Crystal	Symmetry	System	Method	Remark	Result
bare cubic TaN(100), distorted	-	surface Ta atom (bonded to 5 N, and to 2 C of the adsorbate; 0.6 Å below the adsorbate-free surface's top heavy atom; one of 2 alike) beside intact adsorbed benzene, coverage 0.65 per nm²	PBEsol ΔSCF on r2SCAN+rVV10 geometries	its lab check passed, but had no case like this; the thin slab distorts; the surface is metastable, as it has a lower form; the slab is probably too thin, so it may be 0.4 eV off	tantalum 4f7/2 core-electron binding energy shift (ΔCEBE) from the same level in the substrate -0.14 eV
Si_2Ge≡Ge• dangling bond with added F, near the SiO2/relaxed Si0.75Ge0.25(001) interface	-	1.4 Å deep in Si0.75Ge0.25, measured from interface 1	HISS	one site in one model; shallow levels aren't counted; a lower structure may be missing	stable charge from the valence band maximum to the conduction band minimum of Si0.75Ge0.25 0.00 e
clean Ti(0001) surface	-	C atom (in C4MoO4; bonded to O and Mo, and to 3 Ti of the surface; one of 3 alike) of reacted Mo(CO)6 (split into C4MoO4 (on Ti), C (on Ti), O (on Ti) and CO (on Ti)), at a coverage of 0.84/nm²	PBEsol ΔSCF on r2SCAN+rVV10 geometries	its lab check passed, but had no case like this; other products may be lower	BE(C 1s) relative to the Fermi edge with single-line experimental calibration 284.28 eV
GeS2 (amorphous)	-	one Ne atom, closest guest–host pair Ne···S at 2.78 Å, in one cell's bottleneck centred 2.69 Å from the nearest atom of the glass without the guest	PBE0-D3(BJ) on r2SCAN+rVV10 geometries	not checked against measurements; a learned potential made the glass; the top is approximate, as no saddle converged	percolation barrier for permeation through the glass, measured from the free gas 0.19 eV; diffusion barrier (highest point on the lowest-barrier path through the glass, relative to the lowest-energy site) 0.27 eV
α-quartz SiO2(0001) with 9.7 geminal silanols per nm², after adding 2.8 HCl per nm²	-	one impact of a neutral 25 eV Ar atom, incident along the normal, on a line that passes 1.88 Å from Cl 2.1 Å above the top and 0.48 Å from H 0.6 Å above the top, slab at 0 K, at the moment of the greatest force on the projectile	r²SCAN	not checked against measurements; one trajectory, not a mean	system potential energy measured from that of the unperturbed target and the free projectile 7.74 eV
zincblende indium monophosphide	F-43m	phosphorus–tin complex (P_In–Sn_In), charge +1, Cs symmetry, local vibrational mode: the 3rd highest of 11, mostly of atoms other than the defect's P, in a phonon gap	r²SCAN	-	fraction of the mode's kinetic energy on one P atom 2.26 Å from the defect P (largest among 3 such atoms) 0.40; 2nd largest fractional contribution to the kinetic energy of the mode among the 3 phosphorus atoms 2.26 Å from the defect's phosphorus atom 0.15; 3rd largest fractional contribution to the kinetic energy of the mode among the 3 phosphorus atoms 2.26 Å from the defect's phosphorus atom 0.03; fractional contribution to the mode kinetic energy from a P atom in the neighbourhood of the defect 0.03
hexagonal gallium mononitride	-	cadmium–iron complex (Cd_Ga–Fe_Ga), charge 0, spin 2, about C1 symmetry, nucleus: Ga with 4 N at 1.93 to 1.96 Å, 3.23 Å from the atom with the most spin	PBEsol on HSE06 geometries	the isotropic part lacks core polarization	⁶⁹Ga isotropic hyperfine coupling 22.5 MHz; dipolar hyperfine coupling T(⁶⁹Ga) (A∥ = A_iso + 2T) 2.41 MHz
an antiparallel bilayer of Bi2SeTe2 sliding from AbCaB CbAcB to AbCaB AcBaC stacking	-	sites lettered from the bottom, anions in capitals	DFT-LDA	not checked against measurements; the LDA lacks long-range dispersion	interlayer BE 16.37 meV/Å^2
amorphous In-Zn mixed oxide with a molar In-to-Zn ratio of 1:2	-	O atom (neighbours Zn at 1.86 Å (which has 3 O), Zn at 1.90 Å (4 O), Zn at 1.94 Å (4 O); 3.28 Å from the defect) at an O vacancy (charge 0; the missing O was bonded to 1 In and 3 Zn; nearest metals In at 1.3 Å, Zn at 1.7 Å, Zn at 2.4 Å, Zn at 2.6 Å and Zn at 3.5 Å)	LAK with a full core hole on r2SCAN geometries	such values missed their lab check; a learned potential made the glass	O K-edge XANES onset shift (same atom, with defect minus without) -0.67 eV; O K-edge absorption centroid shift relative to the same atom without the defect 0.35 eV
cubic gallium monophosphide	-	substitutional arsenic impurity at the gallium site (As_Ga), ground-state configuration in each charge state	HSE	the same atoms are lower as another defect; not checked against measurements	(+2/+1) charge transition level above the VBM at -1.5% hydrostatic volume change 0.793 eV; (+2/+1) charge transition level above the VBM at +1.5% hydrostatic volume change 0.761 eV; (+2/+1) charge transition level above the VBM at -2% biaxial strain in the (001) plane 0.712 eV; (+2/+1) charge transition level above the VBM at +2% biaxial strain in the (001) plane 0.609 eV; Fermi level above EV at which the stable charge state changes between +2 and +1, at -1% strain under uniaxial stress along [110] 0.717 eV; Fermi level above EV at which the stable charge state changes between +2 and +1, at +1% strain under uniaxial stress along [110] 0.729 eV
V_In defect in the interface region of Al2O3 on In0.5Ga0.5As(110)	-	2.6 Å into In0.5Ga0.5As from interface 2, lower (110) face of In0.5Ga0.5As against Al2O3, site bonded to 4 As	TASK	one site in one model; the defect moves or rebonds away from this site; includes a wider rearrangement of the stack; not converged with the cell's size; an unsure charge correction; the same calculation in HSE06 missed its lab check	spacing of the (q/q−1) and (q+1/q) charge transition levels, U_eff = ε(q/q−1) − ε(q+1/q), at q = 0 -2.56 eV
ordered In0.25Al0.75P	P-43m	tantalum interstitial (Ta_i), alloy with ordered site occupancies	HSE	a lower state may be missing; a charge may not be stable; this method missed its lab check	highest stable defect charge state 4 e; minimum stable charge q_min -1 e
a single Mn adatom on Ag(111) under 3% of biaxial tension	-	-	r2SCAN+rVV10	this method missed its lab check on metal adatoms	Eb of the adatom relative to the free atom (negative = bound) -2.041 eV
intergranular diffusion of La along the Σ5 (210)[001] symmetrical tilt boundary in fcc Rh	-	-	r²SCAN	this method missed its lab check	activation enthalpy of diffusion in the [001] direction, including any defect formation enthalpy 3.36 eV; activation enthalpy of diffusion in the [1-20] direction, including any defect formation enthalpy 4.02 eV
F-exchanged hydroxylated monoclinic HfO2(-111) slab with 2.3 terminal and 2.3 bridging OH nm⁻² and 3.1 F nm⁻² in place of OH	-	recoil ejection of HfF from the surface, HfF given 22.6 eV along the outward surface normal as one unit, bound to the surface by 5 Hf-O and 1 Hf-F bonds, Hf 1.85 Å beneath the top atom, 1.31 nm² cell, T = 0 K, one MD run	r2SCAN molecular dynamics	may be off, as the trajectory didn't conserve energy well	emission angle θ with respect to the surface normal as the HfF2O comes clear 39 °; lateral center-of-mass kinetic energy of HfF2O upon detachment from the surface 0.95 eV; internal kinetic energy of HfF2O at the moment of escape 0.89 eV; slab kinetic energy as HfF2O clears the surface 3.33 eV; largest slab-atom displacement at the moment the ejected HfF2O comes clear 2.71 angstrom
Au interstitial in a-Si3N4	-	charge state +3, EF at midgap, averaged over the lowest-energy site of each cell	HSE06 on r2SCAN geometries	not checked against measurements; a learned potential made the glass; charge or spin leaves the guest in some cells; the guest binds to a flaw of the glass in some cells	solution energy relative to a free gold atom 3.32 eV
B4 zinc monoxide	-	silver–vacancy complex (Ag_Zn–V_O), spin state with total moment 1 μB for defect charge 0 and 0 μB for defect charge -1	HSE	one charge is never the lowest (negative U); such values missed their lab check	reorganization energy in charge state 0, from the optimized geometry of charge state -1 0.76 eV; Huang-Rhys parameter for charge state 0, from the relaxed geometry of charge state -1 34; effective vibrational quantum ħΩ at charge 0 along the generalized coordinate Q between charge states 0 and -1 18 meV; reorganization energy in charge state -1, from the optimized geometry of charge state 0 0.81 eV; Huang-Rhys parameter for charge state -1, from the relaxed geometry of charge state 0 30; effective vibrational quantum ħΩ at charge -1 along the generalized coordinate Q between charge states 0 and -1 23 meV
Al(CH3)2ClI* → Al(CH3)2I* + Cl* on Al/Cu-terminated η2-CuAl(001) (axes b < c < a)	-	-	RPBE//rev-vdW-DF2	this method puts whole depositions too far uphill	ΔE of reaction with adsorbates at infinite separation -0.11 eV
3C-carborundum	-	substitutional copper impurity at the silicon site (Cu_Si), 3C polytype, charge -2, spin 1/2, about C1 symmetry, nucleus: Si with 4 C at 1.83 to 1.91 Å, 3.05 Å from the atom with the most spin	DD-PBE0 on HSE06 geometries	the isotropic part lacks core polarization	²⁹Si isotropic hf coupling (Axx + Ayy + Azz)/3 6.98 MHz; anisotropic HF interaction constant b for ²⁹Si (defined by A∥ = a + 2b) -0.58 MHz
extra Co atom in organosilicate glass (SiCOH), CH2 bridge fraction 25%	-	defect charge 0, ensemble average over cells	r²SCAN	the glass is a bond-switching model	QTAIM charge of Co at the start of migration 0.95 e; net spin moment at the initial site of the migration path 3 Bohr magnetons; distance from Co to its nearest atom at the start of migration 1.57 angstrom; deformation energy of the glass, initial site of the hop 4.94 eV
hexagonal boron nitride	-	boron–magnesium complex (B_N–Mg_B), at the measured lattice, charge -1, atom: N with 2 B at 1.39 to 1.40 Å and 1 Mg at 1.93 Å, 1.6 Å from the defect	r²SCAN	leaves out electrons in basins with no nucleus	ground-state Bader charge of N -2.18 e; change in N Bader charge relative to the perfect crystal 0.04 e
ordered Hf0.5Zr0.5O2	Pc	fluorine–nitrogen complex (F_O–N_O), polar orthorhombic phase, Hf and Zr in alternate (001) planes, charge +1, spin 1/2, on the O site with 1 Hf and 2 Zr at a mean 2.11 Å and the O site with 2 Hf and 1 Zr at a mean 2.11 Å, about C1 symmetry, nucleus: Hf with 5 O at 2.04 to 2.20 Å, 1 N at 2.17 Å and 1 F at 2.31 Å, 2.17 Å from the atom with the most spin	HSE	this charge is never the stable one	Voronoi atomic spin population ρ -0.007 electrons; s-orbital spin population in the atom's PAW sphere -0.001 electrons; d-projected spin magnetization within the atom's PAW sphere -0.010 electrons
zirconium(IV) silicate (ZrSiO4)	I4_1/amd	fluorine–vacancy complex (F_O–V_O), ground-state configuration in each charge state	HSE	not checked against measurements	relaxation volume at charge +3, Fermi level at the top of the valence band 5.3 Å3; charge-state +3 relaxation volume, Fermi level pinned to the conduction band edge 18.5 Å3; change in formation energy per unit tensile biaxial strain in the (001) plane for charge state +3 with the Fermi level at the valence band maximum -92 meV/%; strain derivative of the defect formation energy for uniaxial stress along [100] (tensile strain positive), charge state +3, EF at the VBM, minimum over defect orientations -81 meV/%; maximum strain derivative of the defect formation energy over orientations, uniaxial tension along [100], charge state +3, Fermi level at the VBM -7 meV/%
single cobalt adatom on Al(111) whose surface layer is a quarter Pt	-	-	GGA-PBEsol	not checked against measurements; a lower route may have been missed; a lower site may have been missed; the adatom is metastable, as it's lower once it enters or rearranges the surface; it may sink or react before it hops; functionals disagree on its spin; the added element's arrangement is assumed	adatom–substrate atom exchange barrier 0.079 eV